Simulation summary

Q: What does PBEsol give for Cd substituting for Bi in Sc4C2Bi (R-3m) (1 in 4)?
A: The substitution energy is 0.78 eV.

Q: What does OFR2 give for the Re_{W} defect in TiNbWAl5 (P4/mmm) (substitution level 1/4) (remark: doubtful: it includes the strain energy of another functional's geometry)?
A: The substitution energy is 0.10 eV.